1. aqueous cleavage of the Ge-Si bond of Ge(OSiH3)(SiH3)2-SiH3 (a cluster model of SiGe under its native oxide) by F⁻, explicit solvation by 3 further H2O, 1 mol dm⁻³ etchant, by an associative mechanism: ωB97M-V/SMD//B3LYP-D4 (remark: this method missed its lab check; in ωB97M-V/SMD it lies below a neighboring minimum, so is no barrier from that side) Gibbs energy of the second transition state relative to the separated reactants (Ge-O forms and Ge-Si breaks, 25 °C) 131.8 kJ/mol